Calculated properties

r2SCAN+rVV10 predicts that a ferroelectric Pca2_1 ZrO2(001) film sandwiched between Mo(110) electrodes under short-circuit conditions (8 cation planes thick, bcc Mo strained to fit the film, abrupt single-domain model, polarization counted from cubic fluorite, with 1/2 F added for each outermost cation at its top interface, polarized away from the top interface, at the interface that the polarization points away from) (remark: not checked against measurements) has an areal density of contacts from the film's Zr to the electrode's Mo of 21.3 per nm², a shortest length of contacts from the film's Zr to the electrode's Mo of 3.13 Å and a mean length of contacts from the film's Zr to the electrode's Mo of 3.49 Å.